When a (100) slab of Ta6AlSb (space group Pm-3, #200) is calculated with r2SCAN meta-GGA, the surface energy γ is 2.24 J/m2.
We ran r2SCAN meta-GGA on a (210) slab of murdochite-type Mg6MnO8 and found that its surface energy γ is 1.86 J/m2.